Computed values

HSE06 hybrid DFT gives Co_{Al} in aluminum nitride (charge +1, spin 5/2, about C3v symmetry, nucleus: Al with 4 N at 1.88 to 1.92 Å, 3.1 Å from the atom with the most spin, mean of 3 alike) an aluminum-27 nuclear quadrupole coupling eQV_zz/h of 4.24 MHz, a quadrupole asymmetry parameter of 0.48, a site spin magnetisation (Voronoi-cell integration) of 0.010 electrons, a net p-electron spin within the atom's projector augmented-wave sphere of 0.004 electrons and an integrated d spin density inside the atomic PAW sphere of 0.004 electrons.

HSE06 hybrid DFT gives the (Cl_{O} + Ca_{Al}) complex in α-aluminium oxide (R-3c) (charge +1, spin 1/2, about C1 symmetry, nucleus: Al with 6 O at 1.78 to 2.22 Å, 2.22 Å from the atom with the most spin) an aluminum-27 nuclear quadrupole coupling eQV_zz/h of -7.65 MHz, a quadrupole asymmetry parameter of 0.73, a site spin magnetisation (Voronoi-cell integration) of -0.007 electrons, a site-projected net spin of s character (PAW sphere) of -0.003 electrons, a net p-electron spin within the atom's projector augmented-wave sphere of -0.004 electrons and an integrated d spin density inside the atomic PAW sphere of -0.001 electrons.